DFT results

formula; symmetry; theory; volume [Å³ per atom]
BaBi2Mo4O16; C2/c; r²SCAN+rVV10; 14
CaMnC; P4/nmm; r²SCAN+rVV10; 16